Calculated properties

We ran r2SCANh on ScSbS3 in Pnma, No. 62 and found that its calculated least direct gap is 2.23 eV, its calculated band gap with spin-orbit coupling is 1.95 eV, its density is 3.94 g/cm³ and its energy above competing phases is 51 meV/atom.
We ran r2SCAN+rVV10 on TlNdS2 in R-3m, No. 166 and found that its formation energy is -1.69 eV/atom.
When TiNb2 in I4/mmm is calculated with r²SCAN, the volume is 17.7 Å³/atom.
We ran r2SCAN+rVV10 on the Sn3Te2Se(100) surface in Pnma, No. 62 and found that its surface energy is 0.25 J/m2.
We ran HSE06 on Cs4B6Sb11 in F23, No. 196 and found that its formation energy is -0.23 eV/atom.
When the (001) surface of Cs3AsTe4 in Pnma is calculated with r²SCAN, the ionization potential is 4.19 eV.
When the (001) facet of Mg3Sb2 (magnesium antimonide) in P2/m, No. 10 is calculated with r²SCAN, the ionization potential is 4.33 eV. As measured, Mg3Sb2 (P-3m1) has an ionisation energy of 3.8 eV (photoemission threshold).
We ran r2SCAN+rVV10 on LiMg6Ga2AlTe9 in Cm, No. 8 and found that its volume is 31.9 Å³/atom.
When Sr2TaO4 in I4/mmm, No. 139 is calculated with r²SCAN, the bulk modulus is 145 GPa.
We ran r²SCAN on Th3P4-type La3Se4 and found that its calculated band gap is 0.00 eV. As measured, it has a band gap of 0 eV (Th3P4 type, a metal, no gap).
When AgThNTe in P4/nmm, No. 129 (temperature: 600, bands: hse06, carriers: holes, doping: 19) is calculated with perturbation theory (r2SCAN), the electronic permittivity, as AMSET was given it is 9.5.
When VTc in Pm-3m (wavelength: 633, thickness: 10) is calculated with PBEsol, for the best-conducting or the mean polarisation (remark: above a zero of ε1 at 0.53 eV that is too damped to count), the energy of the lowest plasmon for the best-conducting or the mean polarisation is 10.82 eV.